Calculations on the point defect Ru(i) in aluminum nitride with r2SCAN with HSE06 band edges (remark: a lower state may be missing; less sure for a partly filled d or f shell; an unsure finite-size correction; the host's gap may be too narrow) yield a (+3/+2) defect level above the top of the valence band of 0.71 eV, a (+3/+2) defect level below the bottom of the conduction band of 4.89 eV, a (+2/+1) defect level above the top of the valence band of 3.49 eV and a (+2/+1) defect level below the bottom of the conduction band of 2.11 eV.
With DD-RSH-CAM, we obtain for the point defect Sr(Al) in aluminum arsenide (remark: not converged with the cell's size; this method missed its lab check) a (+1/0) defect level above the top of the valence band of 0.54 eV and a donor ionization energy (+1/0) of 1.70 eV.
With G0W0 from r2SCAN + r2SCAN relaxation energies, we obtain for the point defect Cl(i) in fluorite calcium fluoride (remark: a lower state may be missing; the host's gap may be too narrow; not converged with the cell's size; not checked against measurements) a (+1/−1) defect level above the top of the valence band of 3.68 eV.
Calculations on the point defect Cu(i) in low quartz (silica) (total magnetization (μB): 0 for q = +1, 1 for q = 0) with r²SCAN (remark: one charge is never the lowest (negative U); this method missed its lab check) yield a (+1/0) defect level above the top of the valence band of 5.47 eV and a donor ionization energy (+1/0) of 1.13 eV.
With G0W0 from r2SCAN + r2SCAN relaxation energies, we obtain for the point defect Au(i) in α-silicon nitride (remark: a lower state may be missing; spin-orbit coupling matters here, and is left out; less sure for a partly filled d or f shell; a charge may not be stable; an unsure finite-size correction; the carriers may be the host's own; the host's gap may be too narrow; not converged with the cell's size; not checked against measurements) a (−3/−5) defect level above the top of the valence band of 6.47 eV.
Calculations on OH on Se's site in free-standing monolayer 1T-HfSe2 with r2SCAN+rVV10 + SOC (remark: depends on the cell's size; one charge is never the lowest in HSE06 (negative U); such values missed their lab check) yield an acceptor ionization energy (0/−1) of 0.67 eV, a (0/−1) defect level below the bottom of the conduction band of 0.12 eV and a (0/-1) transition level referenced to vacuum of -5.05 eV.
Calculations on the point defect Na(i) in magnesium aluminate spinel with HSE06 + a hydrogenic model with r2SCAN's band mass (remark: a lower state may be missing; the host's gap may be too narrow; this method missed its lab check) yield a (+1/0) defect level above the top of the valence band of 7.10 eV and a donor ionization energy (+1/0) of 0.08 eV.
With rev-vdW-DF2, we obtain for a vacancy of S beside a vacancy of S in the same plane in free-standing monolayer GeS (puckered) (remark: the same atoms are lower as another defect; such values missed their lab check) a (+1/0) defect level above the top of the valence band of 0.30 eV, a donor ionization energy (+1/0) of 1.35 eV, a (+1/0) transition level referenced to vacuum of -4.85 eV, an acceptor ionization energy (0/−1) of 1.51 eV, a (0/−1) defect level below the bottom of the conduction band of 0.14 eV and a (0/-1) transition level referenced to vacuum of -3.64 eV.